{"compound": "cubic WCo", "space_group": "Pm3̄m", "system": "at the lattice parameters of CoFe", "method": "r²SCAN", "mean distance to the nearest neighbour [Å]": 2.458, "mean distance from the W site to its 8 nearest neighbours [Å]": 2.458}